Calculated properties

Crystal & Symmetry & Case & Method & Remark & Result \\
\hline
C6H3I2NSe3 & P-1 & - & r²SCAN+D3(BJ) & doubtful & harmonic average of the effective mass of holes over crystal directions 1.765 m₀ \\
Pt₃Mn₄ & R3 & under an applied pressure of 20 GPa & HSE06 & not the ground state & calculated E_gap 0.0 eV \\